* dissociative ionization of gaseous SbCl2(SH) into SbCl(SH) + Cl⁺ + 2 e⁻ by electron impact: B2GP-PLYP-D3(BJ)//ωB97X-D3(BJ) (remark: not checked against measurements) 0 K thermochemical threshold energy 16.19 eV
* gas-phase dissociative ionization e⁻ + SiPhCl3 → SiCl3 + Ph⁺ + 2 e⁻: r2SCAN-D4//ωB97X-D3(BJ) (remark: not checked against measurements) 0 K thermochemical threshold energy 12.25 eV
* gas-phase dissociative ionization e⁻ + BH2Me → BHMe⁺ + H + 2 e⁻: ωB97M-V//ωB97X-D3(BJ) (remark: not checked against measurements) 0 K thermochemical threshold energy 11.31 eV
* gas-phase dipolar dissociation e⁻ + MnH(CO)5 → MnH(CO)4⁻ + CO⁺ + e⁻: PBE0-D3(BJ)//ωB97X-D3(BJ) (remark: not checked against measurements) 0 K thermochemical threshold energy 13.61 eV
* gas-phase I⁺ formation via e⁻ + SI → S + I⁺ + 2e⁻: ωB97M-V//ωB97X-D3(BJ) (remark: not checked against measurements) 0 K thermochemical threshold energy 12.48 eV
* gas-phase dissociative electron attachment e⁻ + Al(NEtMe2) → Al⁻ + NEtMe2: B2GP-PLYP-D3(BJ)//ωB97X-D3(BJ) (remark: not checked against measurements) 0 K thermochemical threshold energy 0.36 eV
* gas-phase ion-pair formation e⁻ + pyridine → C5H4N⁺ (SMILES [c]1ccncc1) + H⁻ + e⁻: ωB97M-V//ωB97X-D3(BJ) (remark: not checked against measurements) 0 K thermochemical threshold energy 12.44 eV
* gas-phase ion-pair formation e⁻ + SiHMe(OEt)2 → SiMe(OEt)2⁺ + H⁻ + e⁻: PBE0-D3(BJ)//ωB97X-D3(BJ) (remark: not checked against measurements) 0 K thermochemical threshold energy 9.07 eV
* gas-phase dissociative ionization e⁻ + (SiMe2O)3 → C6H17O3Si3⁺ (SMILES [CH2][Si]1(C)O[Si](C)(C)O[Si](C)(C)O1) (rearranged) + H + 2 e⁻, parent molecule: hexamethylcyclotrisiloxane: B2GP-PLYP-D3(BJ)//ωB97X-D3(BJ) (remark: not checked against measurements) 0 K thermochemical threshold energy 10.34 eV
* gas-phase dissociative electron attachment e⁻ + SnCl3(acac) → SnCl3 + acac⁻, acac: acetylacetonato: r2SCAN-D4//ωB97X-D3(BJ) (remark: not checked against measurements) 0 K thermochemical threshold energy 0.28 eV
* gas-phase ion-pair formation e⁻ + RhMe(CO)3 → RhMe(CO)2⁻ + CO⁺ + e⁻: PBE0-D3(BJ)//ωB97X-D3(BJ) (remark: not checked against measurements) 0 K thermochemical threshold energy 14.17 eV
* the gas-phase dissociative ionization e⁻ + MoCl4(OH) → MoCl4 + OH⁺ + 2 e⁻: ωB97M-V//ωB97X-D3(BJ) (remark: not checked against measurements) 0 K thermochemical threshold energy 15.37 eV
* gas-phase dissociative electron attachment e⁻ + SeCl(OiPr) → Se(OiPr)⁻ + Cl: PBE0-D3(BJ)//ωB97X-D3(BJ) (remark: not checked against measurements) 0 K thermochemical threshold energy 0.93 eV
* gas-phase dissociative ionization e⁻ + AcOMe → CH3OC(O)CH2⁺ (rearranged) + H + 2 e⁻, parent molecule: methyl acetate: ωB97M-V//ωB97X-D3(BJ) 0 K thermochemical threshold energy 12.57 eV
* gas-phase dissociative electron attachment e⁻ + AlPhCl → AlCl⁻ + Ph: PBE0-D3(BJ)//ωB97X-D3(BJ) (remark: not checked against measurements) 0 K thermochemical threshold energy 1.70 eV
* SH⁻ formation from ScCl2(SH) by gas-phase DEA with loss of neutral ScCl2: ωB97M-V//ωB97X-D3(BJ) (remark: not checked against measurements; unsure, as CCSD(T) disagrees) 0 K thermochemical threshold energy 1.60 eV